Simulation summary

The (100) surface of GeWZr (Pnma) (14.0 Å film) was studied in r²SCAN+SOC (remark: doubtful: it includes the strain energy of another functional's geometry), where its surface energy equals 3.01 J/m2.